Computed values

trigonal PdAs2O6 (space group P-31m, trigonal) (at 300 K) was studied in r2SCAN, where its cubic forces at classical thermal displacements percent of harmonic equals 12, its four phonon percent of heat carrying phonons scattering equals 3 and its tunnelling percent of conductivity equals 1.